DFT results

C (space group P6_3/mmc), graphite-type structure, (0001)[1-100] shear, all other stress components relaxed | r2SCAN+rVV10 (remark: past the peak, where the crystal may have given way) | strain perpendicular to the slip plane at a shear strain of 7% 0.3 %
BN (space group F-43m), pure shear stress on the (111) plane in the [1-10] direction | r2SCAN | strain perpendicular to the slip plane at a shear strain of 1.4% 0.0 % | strain perpendicular to the slip plane at a shear strain of 3.5% 0.0 % | strain perpendicular to the slip plane at a shear strain of 7% 0.2 % | strain perpendicular to the slip plane at a shear strain of 10.5% 0.4 % | strain perpendicular to the slip plane at a shear strain of 14% 0.7 % | strain perpendicular to the slip plane at a shear strain of 17.5% 1.0 %